{"formula": "Ba2H3I", "sg": "P-3m1", "case": "(11-20) surface, 4.4 Å film", "xc": "HSE06", "calculated band gap [eV]": 3.99}
{"formula": "Mg3CuAl3Ge2", "sg": "P31m", "case": "Ni substituting for Ge, 1 in 6", "xc": "r²SCAN", "substitution energy [eV]": -0.21}
{"formula": "WMo₃S₄Te₄", "sg": "Cm, no. 8", "case": "neutral vacancy on the Te sublattice (site 1 of 4), 24-atom simulation cell, with respect to the elemental phases", "xc": "rVV10", "defect formation energy [eV]": 1.96}
{"formula": "Ca₈As₅S", "sg": "I4̄, no. 82", "case": "Sn-on-As substitution (site 2 of 2), 1/10 substitution", "xc": "r2SCAN+SOC", "remark": "doubtful: it includes the strain energy of another functional's geometry", "substitution energy [eV]": 1.72}
{"formula": "rutile SnO₂", "sg": "P4₂/mnm, no. 136", "xc": "r²SCAN", "lattice constant a [Å]": 4.760, "lattice constant c [Å]": 3.201, "measured": "a = 4.737, c = 3.186 Å (rutile, low temperature)"}
{"formula": "V2Se5", "sg": "Pmmn", "xc": "HSE06+D3", "calculated band gap [eV]": 1.03}
{"formula": "Sr2CN2F2", "sg": "P-3m1", "xc": "r²SCAN", "remark": "doubtful", "hole mass (harmonic mean over directions) [m_e]": 6.373}
{"formula": "Sc₂Se", "sg": "P3̄m1, no. 164", "case": "neutral vacancy on the Sc sublattice, periodic cell with 27 atoms", "xc": "v2-sregTM", "density of states within about 0.4 eV of the Fermi level [states/eV per atom]": 1.066}
{"formula": "(0 0 1)-oriented Sc₂MoO₆ surface", "sg": "P4₂/mnm, no. 136", "case": "t_film = 4.6 Å", "xc": "PBEsol", "electron affinity [eV]": 2.59}
{"formula": "Sc3GeTe2", "sg": "Fddd", "case": "(010) surface, 8.5 Å film", "xc": "r²SCAN", "surface energy [J/m2]": 0.59}
{"formula": "Zr2AuAg", "sg": "I4/mmm", "xc": "PET-MAD-S 1.6 (machine-learned potential)", "lowest optical phonon at the zone centre (negative if imaginary) [cm⁻¹]": 92.30}
{"formula": "V₅S₈", "sg": "C2/m, no. 12", "case": "Rh-on-S substitution (site 1 of 3), 1/16 substitution", "xc": "r²SCAN", "remark": "doubtful", "lattice constant a [Å]": 11.22, "lattice constant b [Å]": 6.925, "lattice constant c [Å]": 7.976, "mean distance from the doped site to its 4 nearest neighbours [Å]": 2.585, "change in volume per atom [%]": 1.756}